DFT results

Task: estimate the HSE result for Tl substituting for Cd (site 3 of 4) in MgCd₄ZnTe₆ in P3m1 (1-in-12 replacement) (remark: doubtful).
Answer: theoretical maximum gap around the Fermi energy 0.682 eV and M_tot per cell 1 μB

Q: What does HSE give for Cl substituting for Se (next to 4 Zn) in MgZn₂SSe₂ in Imm2 (1-in-10 replacement)?
A: The theoretical maximum gap around the Fermi energy is 2.784 eV and the theoretical energy of the lowest unoccupied state relative to the highest occupied state is 0.000 eV.